First-principles data

RbMgAs3O6 (R3)
functional: MACE-MPA-0 (machine-learned potential)
formation energy: -1.63 eV/atom

MgCd3SeTe3 (Pm), lattice parameters set to MgCd3STe3 values
functional: PBEsol
lowest optical phonon at the zone centre (negative if imaginary): 23.55 cm⁻¹